Computed values

With DFT-PBE, we obtain for SrEuSeTe in R3m (-1.5% uniaxial strain along [0001]) (remark: doubtful) a mean density of states in a window of roughly ±0.2 eV centred on E<sub>F</sub> of 0.459 states/eV per atom and a spin polarization near E<sub>F</sub> of 84.94 %.

With DFT-PBE, we obtain for NiAl3 in R-3m (+1.5% biaxial strain in the (0001) plane, other dimensions held) a mean density of states in a window of roughly ±0.2 eV centred on E<sub>F</sub> of 0.322 states/eV per atom.

With DFT-PBE, we obtain for B2 RuTa a mean density of states in a window of roughly ±0.2 eV centred on E<sub>F</sub> of 1.554 states/eV per atom.

Calculations on AlCu<sub>4</sub>Si in P-6m2 (on the lattice of Ni4AlSi) with LDA (VWN) yield a mean density of states in a window of roughly ±0.2 eV centred on E<sub>F</sub> of 0.257 states/eV per atom.

With DFT (LDA), we obtain for NiPtCo<sub>6</sub> in P-6m2 a mean density of states in a window of roughly ±0.2 eV centred on E<sub>F</sub> of 0.733 states/eV per atom, a spin polarization near E<sub>F</sub> of -52.44 % and a maximum local spin moment of 1.684 μ_B.

Calculations on a sheet of NbWS2Se2 with GFN1-xTB (tight binding) yield a mean density of states in a window of roughly ±0.2 eV centred on E<sub>F</sub> of 0.702 states/eV per atom.

Calculations on silver with optB88-vdW yield a mean density of states in a window of roughly ±0.2 eV centred on E<sub>F</sub> of 0.275 states/eV per atom and a mean Fermi velocity ⟨v<sub>F</sub>⟩ of 14.07 10⁵ m/s.

With DFT-PBEsol, we obtain for CuTi in P6<sub>3</sub>/mmc a mean density of states in a window of roughly ±0.2 eV centred on E<sub>F</sub> of 1.596 states/eV per atom, a mean Fermi velocity ⟨v<sub>F</sub>⟩ of 1.598 10⁵ m/s, a spin polarization near E<sub>F</sub> of -32.20 %, a second-order elastic constant C<sub>11</sub> of 120.2 GPa, a second-order elastic constant C<sub>12</sub> of 132.2 GPa and a second-order elastic constant C<sub>13</sub> of 102.5 GPa.

Calculations on Sn<sub>8</sub>CuAu in C222 (-2.4% biaxial strain in the (100) plane) with DFT-r2SCAN yield a mean density of states in a window of roughly ±0.2 eV centred on E<sub>F</sub> of 0.388 states/eV per atom.

With MS2, we obtain for Ni<sub>2</sub>CoHf<sub>2</sub>Si<sub>4</sub> in Imm2 a mean density of states in a window of roughly ±0.2 eV centred on E<sub>F</sub> of 0.634 states/eV per atom.

With DFT-r2SCAN, we obtain for MoVN<sub>2</sub> in R-3m (remark: doubtful) a mean density of states in a window of roughly ±0.2 eV centred on E<sub>F</sub> of 0.816 states/eV per atom and a mean Fermi velocity ⟨v<sub>F</sub>⟩ of 3.915 10⁵ m/s.

With DFT (LDA), we obtain for Ga<sub>5</sub>Hg in P-6m2 a mean density of states in a window of roughly ±0.2 eV centred on E<sub>F</sub> of 0.383 states/eV per atom.

With DFT-PBE, we obtain for MoCrN<sub>2</sub> in Cm a mean density of states in a window of roughly ±0.2 eV centred on E<sub>F</sub> of 0.544 states/eV per atom and a mean Fermi velocity ⟨v<sub>F</sub>⟩ of 3.859 10⁵ m/s.

Calculations on Sb2V2P3Cl3 in Pmm2 (at 1 GPa) with DFT-PBEsol yield a mean density of states in a window of roughly ±0.2 eV centred on E<sub>F</sub> of 0.695 states/eV per atom, a spin polarization near E<sub>F</sub> of 33.55 % and a maximum local spin moment of 1.628 μ_B.

Calculations on GaTa<sub>3</sub> in Pm-3n with DFT-PBE yield a mean density of states in a window of roughly ±0.2 eV centred on E<sub>F</sub> of 1.415 states/eV per atom.

With AM05, we obtain for GaAuSeTe in R3m (+1% biaxial strain in the (0001) plane) a mean density of states in a window of roughly ±0.2 eV centred on E<sub>F</sub> of 0.174 states/eV per atom, a mean Fermi velocity ⟨v<sub>F</sub>⟩ of 3.325 10⁵ m/s, an E(ε) − E(0) of 1.944 meV per atom and a direction-averaged in-plane stress σ<sub>ip</sub> (positive for tension) of 1.133 GPa.